Simulation summary

| compound | symmetry | functional | mean atomic volume [Å³/atom] |
|---|---|---|---|
| Mg6ZnIn5 | P2/m | r2SCAN meta-GGA | 21.8 |
| MnRu2Ir5 | I4/mmm | r2SCAN meta-GGA | 13.9 |
| Mn2Ni9Zn | P4/mmm | r2SCAN meta-GGA | 11.1 |
| K3La2NpS6 | C2/m | r2SCAN+rVV10 | 28.2 |
| Co3CrO8 | Cc | r2SCAN+U | 9.6 |
| Sr4BiSbO | I4mm | r2SCAN+rVV10 | 30.9 |
| SrLa2InN | P4/mmm | r2SCAN+rVV10 | 27.3 |
| Y3IrSn | Cmcm | r2SCAN meta-GGA | 27.1 |
| anti-K2NiF4-type Ca4As2O | - | r2SCAN meta-GGA | 22.6 |
| Ce4SbTe3 | I4/mmm | r2SCAN+rVV10 | 33.1 |
| Ba3Zn2Sb4 | C2/m | r2SCAN+rVV10 | 33.1 |
| ZnGaAlF6 | P312 | r2SCAN meta-GGA | 14.3 |
| Hf2V4Ga3N3 | C2/c | r2SCAN meta-GGA | 12.8 |
| FrCeCdTe3 | Cmcm | r2SCAN+rVV10 | 39.7 |
| ScNiAuZn | F-43m | r2SCAN meta-GGA | 15.4 |
| LiMnH4P4O14 | P-1 | r2SCAN+U+rVV10 | 10.4 |
| ZrCu3Zn2 | P63/mmc | r2SCAN meta-GGA | 14.2 |
| Rh2IrIn4 | R-3m | r2SCAN meta-GGA | 18.4 |
| Ti2CuIn | I4/mmm | r2SCAN meta-GGA | 16.6 |
| Sr2La6Cu7FeO20 | Pm | r2SCAN+U | 12.6 |
| TlAg2RhF6 | R-3 | r2SCAN meta-GGA | 15.6 |
| La3Rh6Sb2 | Im-3m | r2SCAN meta-GGA | 20.2 |
| Mg2Ag5Zn2 | P-6m2 | r2SCAN meta-GGA | 16.9 |
| Tl3InSn3S8 | R-3m | r2SCAN+rVV10 | 25.1 |